Computed values

With r²SCAN+rVV10//rev-vdW-DF2, we obtain for Br/t-MoSi2(112) adlayer system with atomic Br on the Si termination (periodic surface cell of 1.24 square nanometres) (remark: not checked against measurements; the surface itself rearranges; may be far too high, as forms that rebuild the surface were set aside) a ΔE_f per adsorbate at 10.5 nm^-2 vs. Br2(g), mean of -1.28 eV.
Calculations on adsorbed layer of F atoms on Al/Ni-terminated NiAl(110) (periodic surface cell of 0.94 square nanometres) with optB88-vdW//rev-vdW-DF2 (remark: not checked against measurements) yield a ΔE_f per adsorbate at 1.1 nm^-2 vs. F2(g), mean of -3.81 eV.
Calculations on an adlayer of atomic Si on Si-terminated TiSi(210) (axes b < c < a) (0.97 nm² cell) with rev-vdW-DF2 (remark: not checked against measurements; lies above a mixture of thinner and denser layers in rev-vdW-DF2) yield an E_form per adsorbate (mean, 4.1 nm⁻², reference states SiH4(g), H2(g)) of -0.22 eV, an E_form per adsorbate (mean, 6.2 nm⁻², reference states SiH4(g), H2(g)) of -0.20 eV, an E_form per adsorbate (mean, 8.2 nm⁻², reference states SiH4(g), H2(g)) of -0.19 eV, an E_form per adsorbate (mean, 10.3 nm⁻², reference states SiH4(g), H2(g)) of -0.24 eV and an E_form per adsorbate (mean, 12.3 nm⁻², reference states SiH4(g), H2(g)) of -0.23 eV.
Calculations on an adlayer of N(CH3)2 on Ru/Si-terminated CsCl-type RuSi(110) (0.97 nm² cell) with RPBE//rev-vdW-DF2 (remark: not checked against measurements; the surface itself rearranges; a forced packing, past saturation) yield an adlayer energy of formation normalized per adsorbate, 7.2 adsorbates per nm², reference gases CH4, NH3 and H2 of 4.45 eV.